r2SCAN run on CaPt2In in Pmma finished: magnetization M = 0.0 μB per atom
r2SCAN run on hexagonal LiSn3Zr5 in P6_3/mcm, No. 193 finished: calculated bandgap = 0.0 eV